DFT results

formula, case, method, remark, thermodynamic threshold (T = 0 K) [eV]
the gas-phase dissociative ionization e⁻ + Sn(OMe)2 → Sn(OMe) + OCH3⁺ (rearranged) + 2 e⁻, -, PBE0-D3(BJ)//ωB97X-D3(BJ), not checked against measurements, 10.70
gas-phase dissociative electron attachment e⁻ + Mg(iPr)Cl → MgCl⁻ + iPr, -, r2SCAN-D4//ωB97X-D3(BJ), not checked against measurements, 0.45
gas-phase dissociative electron attachment e⁻ + ZnEt(CF3) → ZnEt + CF3⁻, -, r2SCAN-D4//ωB97X-D3(BJ), not checked against measurements, 1.42
formation of the ZnCl(C2H4)⁺/Cl⁻ ion pair in electron collisions with free ZnCl2(C2H4) molecules, -, ωB97M-V//ωB97X-D3(BJ), not checked against measurements, 7.46
dissociative electron capture by gaseous Ru(OH)3 to form the Ru(OH)2⁻ anion and neutral OH, -, CCSD(T)//ωB97X-D3(BJ), not checked against measurements, 1.38
loss of F⁻ from CFClBr on gas-phase electron attachment to leave neutral CClBr, -, r2SCAN-D4//ωB97X-D3(BJ), not checked against measurements, 1.12
gas-phase dissociative electron attachment e⁻ + HfMeF2 → HfMeF + F⁻, -, B2GP-PLYP-D3(BJ)//ωB97X-D3(BJ), not checked against measurements; the spin-orbit correction may lower a closed shell slightly too much, 3.47
the gas-phase dissociative ionization e⁻ + IMe → C4H5N2 (SMILES C[N+]1=[C-][N]C=C1) + CH3⁺ + 2 e⁻, "parent molecule: 1,3-dimethylimidazol-2-ylidene", B2GP-PLYP-D3(BJ)//ωB97X-D3(BJ), this method's mean absolute error is over its lab check's limit, 12.93
gas-phase dissociative electron attachment e⁻ + Ca(allyl)2 → Ca(allyl) + allyl⁻, -, ωB97M-V//ωB97X-D3(BJ), not checked against measurements, 2.14
gas-phase dissociative electron attachment e⁻ + Al(OEt)3 → Al(OEt)2⁻ + OEt, -, ωB97M-V//ωB97X-D3(BJ), not checked against measurements; a structure keeps a stray imaginary mode, 3.30
formation of the IrCl2⁺/H⁻ ion pair in electron collisions with free IrHCl2 molecules, -, r2SCAN-D4//ωB97X-D3(BJ), not checked against measurements, 11.87
dissociative electron capture by gaseous PO2Br to give PO2⁻ and atomic bromine, -, CCSD(T)//ωB97X-D3(BJ), not checked against measurements, -0.62
the gas-phase dissociative electron attachment e⁻ + S2F2 → SSF⁻ + F, parent molecule: disulfur difluoride, B2GP-PLYP-D3(BJ)//ωB97X-D3(BJ), not checked against measurements, 1.11
gas-phase dissociative ionization e⁻ + Ga(C5Me5)Me2 → Ga(C5Me5)Me + CH3⁺ + 2 e⁻, -, r2SCAN-D4//ωB97X-D3(BJ), not checked against measurements, 12.94
loss of Cl⁻ from SbCl3(NH3) on gas-phase electron attachment to leave neutral SbCl2(NH3), -, B2GP-PLYP-D3(BJ)//ωB97X-D3(BJ), not checked against measurements, -0.09
the gas-phase dissociative ionization e⁻ + SiMe3(Me-amd) → SiMe2(Me-amd) + CH3⁺ + 2 e⁻, "Me-amd: N,N'-dimethylacetamidinato", r2SCAN-D4//ωB97X-D3(BJ), not checked against measurements, 13.44